Computed values

the CaCo2P2 (100) surface in P4/nmm (7.7 Å film) was studied in HISS, where its density of states N(E) averaged over approximately EF ± 0.2 eV equals 0.426 states/eV per atom.

the Sc3Si (010) surface in Pnma (12.6 Å film) was studied in hybrid DFT (HSE06), where its density of states N(E) averaged over approximately EF ± 0.2 eV equals 0.737 states/eV per atom.